r2SCAN gives Ba₄Nb₃O₁₂Pu in Im3̄m, No. 229 an electronic density of states N(E_F) with SO coupling of 0.29 per eV per atom.
r2SCAN+rVV10 predicts that RbH2TeCl8 in P-1 has an electronic density of states N(E_F) with SO coupling of 0.31 per eV per atom.
r2SCAN gives La₃Pt₈Y in R3m, No. 160 an electronic density of states N(E_F) with SO coupling of 0.31 per eV per atom and a cohesive energy with SOC of 5.87 eV atom⁻¹.
r2SCAN gives HfIr₂SrTi in I4̄m2, No. 119 an electronic density of states N(E_F) with SO coupling of 0.71 per eV per atom.
r2SCAN+rVV10 gives CoTb₆Te₂ in Pmc2₁, No. 26 (remark: 4f levels left out) an electronic density of states N(E_F) with SO coupling of 0.82 per eV per atom.
r2SCAN gives Fe₃Pd₆Pt in P2₁/m, No. 11 an electronic density of states N(E_F) with SO coupling of 0.55 per eV per atom.
r2SCAN gives WCo2Ir in Ama2 an electronic density of states N(E_F) with SO coupling of 0.62 per eV per atom and a cohesive energy with SOC of 5.88 eV atom⁻¹.
r2SCAN gives Zr5Ni2Sb in I4/mcm an electronic density of states N(E_F) with SO coupling of 0.88 per eV per atom.
r2SCAN predicts that Ag2AuZnGa in P21/m has an electronic density of states N(E_F) with SO coupling of 0.27 per eV per atom.
r2SCAN predicts that Ni₂Si₂Yb in I4/mmm, No. 139 has an electronic density of states N(E_F) with SO coupling of 1.44 per eV per atom.
r2SCAN predicts that SnZn₂Zr₂ in Cmmm, No. 65 has an electronic density of states N(E_F) with SO coupling of 0.48 per eV per atom.
r2SCAN gives Fe₃SnTi₂ in P6₃/mmc, No. 194 an electronic density of states N(E_F) with SO coupling of 0.47 per eV per atom.
r2SCAN gives ScHf3Pd4 in Pm an electronic density of states N(E_F) with SO coupling of 0.75 per eV per atom.
r2SCAN+rVV10 gives Y8Ga3Te4S in R-3m an electronic density of states N(E_F) with SO coupling of 0.42 per eV per atom.
r2SCAN gives WFeCo in Imma an electronic density of states N(E_F) with SO coupling of 1.11 per eV per atom and a cohesive energy with SOC of 5.50 eV atom⁻¹.
r2SCAN predicts that Y4Ag3Sn in I4/mmm has an electronic density of states N(E_F) with SO coupling of 0.60 per eV per atom.
r2SCAN gives ordered Hf₀.₅Zr₀.₅Sb₀.₅P₀.₅ in P6₃mc, No. 186 an electronic density of states N(E_F) with SO coupling of 0.22 per eV per atom.
r2SCAN gives Cr₄TaV in F4̄3m, No. 216 an electronic density of states N(E_F) with SO coupling of 1.04 per eV per atom and a cohesive energy with SOC of 4.20 eV atom⁻¹.
r2SCAN gives GaPt₂Ti in P6₃/mmc, No. 194 an electronic density of states N(E_F) with SO coupling of 0.47 per eV per atom.
r2SCAN gives Ag₄Au₄Cu in I4/mmm, No. 139 an electronic density of states N(E_F) with SO coupling of 0.28 per eV per atom.
r2SCAN gives Co₉HfMg₂ in R3̄m, No. 166 an electronic density of states N(E_F) with SO coupling of 0.88 per eV per atom and a cohesive energy with SOC of 4.29 eV atom⁻¹.
r2SCAN+rVV10 gives Tl2MnUTe4 in P2/m an electronic density of states N(E_F) with SO coupling of 0.25 per eV per atom.
r2SCAN predicts that MgSn₄Y₄ in Pnma, No. 62 has an electronic density of states N(E_F) with SO coupling of 0.51 per eV per atom.
r2SCAN+rVV10 gives InNp₂Se₆Tl₃ in C2/m, No. 12 an electronic density of states N(E_F) with SO coupling of 0.10 per eV per atom.
r2SCAN predicts that BaAu3In4 in P4/mmm has an electronic density of states N(E_F) with SO coupling of 0.39 per eV per atom.
r2SCAN predicts that B₂VW₂ in P4/mbm, No. 127 has an electronic density of states N(E_F) with SO coupling of 0.41 per eV per atom and a cohesive energy with SOC of 6.98 eV atom⁻¹.
r2SCAN gives C14 Be₂Re an electronic density of states N(E_F) with SO coupling of 0.33 per eV per atom.
r2SCAN gives Ca₂GaPt₃ in R3̄m, No. 166 an electronic density of states N(E_F) with SO coupling of 0.44 per eV per atom.
r2SCAN predicts that Sc₅Sn₄ in P6₃/mcm, No. 193 has an electronic density of states N(E_F) with SO coupling of 0.66 per eV per atom.
r2SCAN+rVV10 predicts that Ba₂CaTe₂ in P4/mbm, No. 127 has an electronic density of states N(E_F) with SO coupling of 0.14 per eV per atom.
r2SCAN predicts that AgLaPt in Pnma, No. 62 has an electronic density of states N(E_F) with SO coupling of 0.43 per eV per atom.
r2SCAN gives AlAu₄Ba₂In₂ in I4/mmm, No. 139 an electronic density of states N(E_F) with SO coupling of 0.42 per eV per atom.